DFT results

Crystal & Space group & Functional & D_calc [g/cm3] & ΔE vs. competing phases [meV atom⁻¹] & Atomization energy per atom [eV/atom] \\
\hline
BiMgI₂ & R3̄m, no. 166 & r2SCAN+rVV10 & 5.58 & 35 & 2.68 \\